Simulation summary

Compound, Space group, System, Theory, Remark, Result
amorphous InGaO_x (In/Ga = 1/5), -, "O atom (bonded to 3 Ga; 3.26 Å from the defect) at an O vacancy (charge 0; the missing O was bonded to 1 In and 2 Ga; nearest metals In at 1.5 Å, Ga at 1.8 Å, Ga at 2.5 Å, Ga at 3.4 Å and Ga at 3.7 Å)", LAK on r²SCAN geometries, such values missed their lab check; a learned potential made the glass, ¹⁷O quadrupolar coupling constant C_Q 4.47 MHz
MgO, Fm-3m, "Au on Mg's site, charge +1, 2 unpaired electrons, no free-carrier scattering, 1e20 defects/cm³", PBEsol (partly with r²SCAN force constants) + T-matrix and Boltzmann transport, the same calculation in r2SCAN missed its lab check on dopants that give free carriers; the defect's scattering is probably a little low; leaves out scattering by the defect's spin or reorientation, average phonon-defect scattering rate at 2 THz due to force-constant changes only 0.14 ns⁻¹; average phonon-defect scattering rate at 3 THz due to force-constant changes only 0.71 ns⁻¹; average phonon-defect scattering rate at 4 THz due to force-constant changes only 2.2 ns⁻¹; average phonon-defect scattering rate at 6 THz due to force-constant changes only 9.9 ns⁻¹; average phonon-defect scattering rate at 8 THz due to force-constant changes only 47 ns⁻¹; average phonon-defect scattering rate at 12 THz due to force-constant changes only 150 ns⁻¹
the gas-phase reaction WOCl4(SMe2) → WOCl4 + Me2S, -, -, a collision-limit estimate on ωB97M-V//PBE0-D3(BJ), not checked against measurements, log10 of the upper limit to the high-pressure-limit rate constant (s⁻¹) at 200 °C 10.4; log10 of the upper limit to the high-pressure-limit rate constant (s⁻¹) at 300 °C 11.7; log10 of the upper limit to the high-pressure-limit rate constant (s⁻¹) at 400 °C 12.7
an O vacancy near the interface of amorphous HfO2 on amorphous InGa3Zn2O8, -, "5.0 Å into the amorphous InGa3Zn2O8 from interface 2, at a site bonded to 2 Ga + 1 In, Fermi level at the VBM of amorphous InGa3Zn2O8, against O2 molecules", r2SCAN meta-GGA, one site in one model; includes a wider rearrangement of the stack; not checked against measurements, "formation energy, charge state +1 2.90 eV"
gaseous InMe2(OH)⁺, -, "doublet, cation of: hydroxodimethylindium", ωB97X-D3(BJ), -, highest Hirshfeld spin density on any one methyl ligand 0.76; Hirshfeld spin population of the OH ligand 0.01
ditantalum nitride (Ta2N), P-3m1, "carbon atoms randomly occupying nitrogen lattice sites, concentration 9% on the nitrogen sublattice, 3.0 per 100 sites overall, frozen ions, orientationally averaged", r²SCAN + Kubo-Greenwood on PBEsol geometries, "not checked against measurements; the extrapolation to zero broadening is over 20% unsure; unreliable and perhaps mostly an artifact, as the method gives even the perfect crystal a sizable resistivity", residual resistivity ρ_0 2.8 μΩ-cm; specific residual resistivity of the defects ρ_0/c 0.92 μΩ cm per % of sites
"tetragonal P42/nmc HfO2 with Gd and Ta substituting 12.5% and 12.5% of the cations, respectively", -, "stress-free, Hf24Gd4Ta4O64 SQS supercell, one configuration", r²SCAN+rVV10, this method missed its lab check, energy relative to the polar orthorhombic Pca2_1 phase 9.6 meV per formula unit
reaction (Cp)* → cyclo[CCHCHCHCH]* + H* on Si-terminated tetragonal MoSi2(112), -, -, rev-vdW-DF2, not checked against measurements; the surface itself rearranges, reaction energy with each species adsorbed separately -0.09 eV
gas-phase dissociative electron attachment e⁻ + HfCl3(OPh) → HfCl3 + OPh⁻, -, -, r²SCAN-D4//ωB97X-D3(BJ), not checked against measurements, thermochemical onset at 0 K 2.29 eV
W(110) (clean surface), -, "reaction AlMe3 → C3H8Al* + H* (by C-H scission; AlMe3 = trimethylaluminium) at a full inhibitor layer of (dimethylamino)trimethylsilane (bound by SiMe3(NMe2) → SiC5H14N* + ½ H2; 2.0 per nm²), 1.48 nm² of surface per supercell", rev-vdW-DF2//r²SCAN+rVV10, not checked against measurements; other bonds change too, adsorbed-product state energy with respect to the isolated reactants -2.09 eV
"Mn–Pb pair (neutral atoms, isolated)", -, "lowest electronic state found, relative to the separated-atom limit", scalar-relativistic Hartree-Fock, not checked against measurements, pair potential V(r) at r = 0.8 Å 479.0 eV; pair potential V(r) at r = 0.9 Å 303.2 eV
a bilayer of α-In2Se3 (fourfold side down) on α-In2Se3 (fourfold side up) in AcBbA BcCaB stacking, -, "sites lettered from the bottom, anions in capitals, doped by two symmetric gates, carriers at 300 K, atoms held fixed, steps are vacuum above minus below, each extrapolated to the plane midway between the outermost atoms", rev-vdW-DF2, the same calculation in r2SCAN+rVV10 missed its lab check, potential step ΔV at 3×10¹³ cm⁻² electron doping -19.4 mV
tungsten disilicide (WSi2), -, "(2 1 -1) face, C11b structure, unreconstructed, vicinal to (110), lowest-energy edge termination in PBEsol at midway chemical potentials, whose least coordinated atom is Si with 5 neighbours, stoichiometric", DFT (PBEsol), not checked against measurements, surface energy γ 2.63 J/m²
amorphous Ga-Zn oxide (Ga:Zn = 1:5), -, "Ga atom (neighbours O at 1.84, 1.84 and 1.85 Å; H at 1.73 Å; nearest metal Zn at 2.78 Å; 1.73 Å from the defect) at an O vacancy holding one H (charge 0; as H on metal; the missing O was bonded to 2 Ga and 1 Zn; nearest metals Ga at 1.9 Å, Ga at 2.0 Å, Ga at 2.5 Å, Zn at 2.5 Å and Zn at 3.1 Å)", LAK on r²SCAN geometries, not checked against measurements; a learned potential made the glass; the isotropic part lacks core polarization; this form is never the stable one in HSE06, Ga-69 isotropic HFCC 33.5 MHz; smallest-magnitude principal component of the ⁶⁹Ga HFC tensor 30.0 MHz; principal ⁶⁹Ga hyperfine coupling constant of intermediate magnitude 31.0 MHz; largest-magnitude principal value of the ⁶⁹Ga hyperfine tensor 39.6 MHz
amorphous TiO2 with 4.1 OH per nm², -, "MoO2Cl2 adsorbed on a full inhibitor layer of trimethoxy(propyl)silane (bound by Si(nPr)(OMe)3 + H* → SiC5H13O2* + CH4O; 2.0 per nm²), less one molecule per cell,, 1.46 nm² cell", transition-state theory on optB88-vdW//r²SCAN+rVV10, not checked against measurements; one patch of a glass that a learned potential made; with estimated vibrations, k_B T² d ln k_des/dT for molecular desorption at 400 °C 1.20 eV; log10(k_des/s⁻¹) for molecular desorption at 250 °C 5.9; log10(k_des/s⁻¹) for molecular desorption at 400 °C 8.5; log10(k_des/s⁻¹) for molecular desorption at 550 °C 10.1
"free-standing HfO2 slab (parent phase: monoclinic P21/c, orientation: (100), cation layers: 6)", -, "exchange of one O for 2 F on both faces, 2 per face per 27 Å² cell", r²SCAN+rVV10, not checked against measurements, "mean bond length in cation plane 1 from each surface, averaged over both sides 2.103 Å; mean bond length in cation plane 2 from each surface, averaged over both sides 2.138 Å; mean bond length in cation plane 3 from each surface, averaged over both sides 2.125 Å"
the sublimation 1/2 Y2(C4H14NSi2)6(s) → YC12H42N3Si6(g) (C4H14NSi2 has SMILES C[SiH](C)[N-][SiH](C)C), -, "molecular crystal, space group P-1, 2 formula units per primitive cell", rev-vdW-DF2, this method missed its lab check on differences between like compounds, Δ_subE_ZPE -11.5 kJ mol⁻¹
wurtzite gallium nitride, P63mc, "Ti(Ga) defect, direction-averaged, q = +1, n_def = 1e20 cm⁻³, carrier-phonon scattering not included", HSE06 (partly with r²SCAN force constants) + T-matrix and Boltzmann transport, "the same calculation in r2SCAN missed its lab check on dopants that give free carriers; the defect's scattering is probably a little low; from a small supercell, whose images affect the defect strongly", lattice thermal conductivity κ_L at room temperature including only the force-constant perturbation of the defect 200 W m-1 K-1
dissociation of adsorbed CH3CH(CH3)NC(CH3)N into adsorbed CH3C(CH3)NC(CH3)N and H on the Co/Si-terminated CoSi(100) surface, -, -, rev-vdW-DF2, not checked against measurements, reaction energy with each species adsorbed separately 0.45 eV
wurtzite Al0.67Sc0.33N with Mg on 8.33% of the cation sites and O on 8.33% of the anion sites, -, "stress-free, one quasi-random Al28Sc16Mg4N44O4 cell", r²SCAN+rVV10, -, volume per cation site 23.20 Å³; axial ratio 1.502; average internal parameter u 0.4028
the reaction Ti(CH3)I3* + H* → TiI3* + CH4* on Al-terminated γ-TiAl(110), -, -, rev-vdW-DF2, this method puts whole depositions too far uphill, reaction energy with each species adsorbed separately 0.06 eV
gas-phase dissociative ionization e⁻ + Sn(allyl)Me3 → SnMe3 + allyl⁺ + 2 e⁻, -, -, ωB97M-V//ωB97X-D3(BJ), not checked against measurements, thermochemical onset at 0 K 10.35 eV
diamond cubic silicon, -, "Sc(Si) defect, μ_tot(q = 0) = 1 μB, μ_tot(q = -1) = 0 μB", HSE06 hybrid DFT, from an extrapolated curve; such values missed their lab check, "Franck–Condon energy E_FC in final charge state 0, from the ground-state geometry of initial charge state -1 0.25 eV; electron–phonon coupling strength (Huang–Rhys factor) in charge state 0, from the geometry of charge state -1 21"
pristine CoSi2(111) terminated by a complete Si–Co–Si triple layer, -, "surface Co atom (bonded to H and 7 Si; 0.6 Å below the adsorbate-free surface's top heavy atom) beside reacted HBr (split into Br (on Co and Si) and H (on Co)), θ = 0.91 nm⁻²", r²SCAN+rVV10, other products may be lower, length of the Co–H bond 1.58 Å; distance from Co to its nearest bonded Si neighbour 2.22 Å; maximum Co–Si bond length 2.35 Å
TaC, Fm-3m, "slip by 1/2[1-10] on (110), under 3% tensile strain along the plane's normal, counting the work against that constant stress", r2SCAN meta-GGA, -, Burgers vector magnitude of the slip 3.155 Å
"Ti–W pair (neutral atoms, isolated)", -, "stationary Ti atom bombarded by W at the stated lab energy, classical treatment, repulsive wall only, lowest state found", scalar-relativistic r²SCAN, not checked against measurements, S_n at 484 eV 618 eV Å²; S_n at 1452 eV 1220 eV Å²; S_n at 4841 eV 2350 eV Å²; S_n at 14522 eV 3790 eV Å²
interstitial hydrogen in amorphous indium gallium zinc oxide (In:Ga:Zn = 1:1:2), -, "sample #4 (162 atoms), Fermi level at the CBM, relative to ½H2", HISS, "a learned potential made the glass; the activation energy is too high, to judge by measurements", "sum of the lowest formation energy and the long-range migration barrier, charge +1 0.62 eV"
bare Mo(110), -, "reaction Mo(CO)6 → Mo(CO)6* (between the inhibitors) at a full inhibitor layer of 2,2,6,6-tetramethyl-3,5-heptanedione (enol) (bound by Hthd → C11H19O2* + ½ H2; 1.3 per nm²), 1.54 nm² cell, gas at 10 Pa", transition-state theory on rev-vdW-DF2//r²SCAN+rVV10, "not checked against measurements; from a constrained structure, not a true saddle; the top may be a constrained point on the way into the layer; with estimated vibrations", log10 of the rate constant from the adsorbed state in s⁻¹ at 250 °C 11.4
gaseous ZrHF2, -, name: difluorohydridozirconium, PBE0-D3(BJ)//ωB97X-D3(BJ), not checked against measurements, vertical IP 8.11 eV; IP_ad 7.71 eV; vertical electron affinity EA_v 0.70 eV; adiabatic electron affinity 0.80 eV; E(neutral) − E(anion) at the anion's equilibrium geometry 0.87 eV
the gas-phase dissociative ionization e⁻ + RuCl → Ru⁺ + Cl + 2 e⁻, -, -, B2GP-PLYP-D3(BJ)//ωB97X-D3(BJ), not checked against measurements; an atom's spin-orbit lowering may be too small, thermochemical onset at 0 K 10.82 eV
amorphous In-Ga-Zn-O (In:Ga:Zn = 3:2:1), -, "36 In atoms, quenched sample no. 2, free of defects", LAK on r²SCAN geometries, "such values missed their lab check, which had only other elements; a learned potential made the glass", "mean abs(C_Q) of In-115 over all sites 211 MHz; mean abs(C_Q) of ¹¹⁵In (16 sites, In–O CN = 5) 208 MHz; mean abs(C_Q) of ¹¹⁵In (18 sites, In–O CN = 6) 204 MHz"
the Σ3 (111)[1-10] symmetric tilt grain boundary in fcc Au, -, -, r2SCAN meta-GGA, -, closest Au-Au contact distance 2.92 Å